Calculated properties

We ran r2SCAN+rVV10 on Na6SnCl8 (space group No. 225) and found that its Na RMS displacement per axis at 298 K is 0.150 angstrom, its Sn RMS displacement per axis at 298 K is 0.135 angstrom and its Cl RMS displacement per axis at 298 K is 0.146 angstrom. We ran r²SCAN on CuAl (space group No. 12) and found that its Cu RMS displacement per axis at 298 K is 0.089 angstrom and its Al RMS displacement per axis at 298 K is 0.079 angstrom. We ran r2SCAN+U on BaLa4Cu4FeO13 (space group No. 83) and found that its Ba RMS displacement per axis at 298 K is 0.094 angstrom, its La RMS displacement per axis at 298 K is 0.075 angstrom, its Cu RMS displacement per axis at 298 K is 0.069 angstrom, its Fe RMS displacement per axis at 298 K is 0.061 angstrom and its O RMS displacement per axis at 298 K is 0.092 angstrom. When Ba3AlAs3 (space group Cmce) is calculated with r2SCAN+rVV10, the Ba RMS displacement per axis at 298 K is 0.115 angstrom, the Al RMS displacement per axis at 298 K is 0.102 angstrom and the As RMS displacement per axis at 298 K is 0.111 angstrom. When cadmium phosphite (space group No. 148) is calculated with r²SCAN, the Cd RMS displacement per axis at 298 K is 0.098 angstrom, the H RMS displacement per axis at 298 K is 0.168 angstrom, the P RMS displacement per axis at 298 K is 0.089 angstrom and the O RMS displacement per axis at 298 K is 0.114 angstrom. When ZnP2N4 (space group No. 148) is calculated with r²SCAN, the Zn RMS displacement per axis at 298 K is 0.066 angstrom, the P RMS displacement per axis at 298 K is 0.050 angstrom and the N RMS displacement per axis at 298 K is 0.065 angstrom. We ran r²SCAN on Mg2InSbN4 (space group No. 31) and found that its Mg RMS displacement per axis at 298 K is 0.074 angstrom, its In RMS displacement per axis at 298 K is 0.070 angstrom, its Sb RMS displacement per axis at 298 K is 0.060 angstrom and its N RMS displacement per axis at 298 K is 0.073 angstrom. When yttrium palladium borocarbide (space group No. 139) is calculated with r²SCAN, the Y RMS displacement per axis at 298 K is 0.085 angstrom, the Pd RMS displacement per axis at 298 K is 0.077 angstrom, the B RMS displacement per axis at 298 K is 0.094 angstrom and the C RMS displacement per axis at 298 K is 0.091 angstrom. We ran r²SCAN on magnesium oxide (space group No. 72) and found that its Mg RMS displacement per axis at 298 K is 0.070 angstrom and its O RMS displacement per axis at 298 K is 0.071 angstrom. When LaMg2VN4 (space group No. 31) is calculated with r²SCAN, the La RMS displacement per axis at 298 K is 0.089 angstrom, the Mg RMS displacement per axis at 298 K is 0.085 angstrom, the V RMS displacement per axis at 298 K is 0.066 angstrom and the N RMS displacement per axis at 298 K is 0.088 angstrom. When potassium cadmium trichloride (space group No. 62) is calculated with r2SCAN+rVV10, the K RMS displacement per axis at 298 K is 0.157 angstrom, the Cd RMS displacement per axis at 298 K is 0.133 angstrom and the Cl RMS displacement per axis at 298 K is 0.138 angstrom. We ran r²SCAN on LiCoAs (space group No. 129) and found that its Li RMS displacement per axis at 298 K is 0.127 angstrom, its Co RMS displacement per axis at 298 K is 0.081 angstrom and its As RMS displacement per axis at 298 K is 0.082 angstrom. When NaGeNbO5 (space group No. 14) is calculated with r²SCAN, the Na RMS displacement per axis at 298 K is 0.140 angstrom, the Ge RMS displacement per axis at 298 K is 0.070 angstrom, the Nb RMS displacement per axis at 298 K is 0.069 angstrom and the O RMS displacement per axis at 298 K is 0.095 angstrom. We ran r²SCAN on ZrTa(PO4)3 (space group No. 161) and found that its Zr RMS displacement per axis at 298 K is 0.069 angstrom, its Ta RMS displacement per axis at 298 K is 0.063 angstrom, its P RMS displacement per axis at 298 K is 0.075 angstrom and its O RMS displacement per axis at 298 K is 0.121 angstrom. When PdInF6 (space group P-1) is calculated with r²SCAN, the Pd RMS displacement per axis at 298 K is 0.089 angstrom, the In RMS displacement per axis at 298 K is 0.096 angstrom and the F RMS displacement per axis at 298 K is 0.127 angstrom. We ran r²SCAN on CaMgSn (space group No. 62) and found that its Ca RMS displacement per axis at 298 K is 0.108 angstrom, its Mg RMS displacement per axis at 298 K is 0.107 angstrom and its Sn RMS displacement per axis at 298 K is 0.094 angstrom. When Ca2Cu (space group Pnma) is calculated with r2SCAN+rVV10, the Ca RMS displacement per axis at 298 K is 0.131 angstrom and the Cu RMS displacement per axis at 298 K is 0.128 angstrom. When C15 LaNi2 (space group Fd-3m) is calculated with r²SCAN, the La RMS displacement per axis at 298 K is 0.125 angstrom and the Ni RMS displacement per axis at 298 K is 0.095 angstrom. When alpha-sodium monouranate is calculated with r²SCAN, the Na RMS displacement per axis at 298 K is 0.115 angstrom, the U RMS displacement per axis at 298 K is 0.073 angstrom and the O RMS displacement per axis at 298 K is 0.101 angstrom. We ran r2SCAN+rVV10 on EuPSe3 (space group P21/c) and found that its Eu RMS displacement per axis at 298 K is 0.119 angstrom, its P RMS displacement per axis at 298 K is 0.099 angstrom and its Se RMS displacement per axis at 298 K is 0.115 angstrom. We ran r²SCAN on Ti3ZnN (space group No. 63) and found that its Ti RMS displacement per axis at 298 K is 0.064 angstrom, its Zn RMS displacement per axis at 298 K is 0.076 angstrom and its N RMS displacement per axis at 298 K is 0.064 angstrom. When Y3SbO7 (space group No. 63) is calculated with r²SCAN, the Y RMS displacement per axis at 298 K is 0.073 angstrom, the Sb RMS displacement per axis at 298 K is 0.050 angstrom and the O RMS displacement per axis at 298 K is 0.083 angstrom. We ran r²SCAN on PdBi (space group No. 194) and found that its Pd RMS displacement per axis at 298 K is 0.111 angstrom and its Bi RMS displacement per axis at 298 K is 0.104 angstrom. We ran r²SCAN on Zn2GeS4 (space group No. 121) and found that its Zn RMS displacement per axis at 298 K is 0.107 angstrom, its Ge RMS displacement per axis at 298 K is 0.091 angstrom and its S RMS displacement per axis at 298 K is 0.099 angstrom.